| compound | symmetry | method | remark | result |
|---|---|---|---|---|
| manganese disilicide (MnSi2) | P4/mmm, No. 123 | rVV10 | - | density of states within about 0.2 eV of the Fermi level 0.723 states/eV per atom; mean Fermi velocity 2.274 10⁵ m/s; spin polarisation near the Fermi level -44.37 %; largest spin moment on one atom 0.450 μB |
| ZnFeMn2 | P4/mmm, No. 123 | r²SCAN | doubtful: the cell isn't fully relaxed | volume 12.9 Å³ per atom |
| MoTa7 | Cmmm, No. 65 | PET-OMat-S (machine-learned potential) | - | bulk modulus 190 GPa |
| MgCd3Se3S | R3m | r2SCAN+D3(BJ)-ATM | - | formation energy -0.95 eV per atom |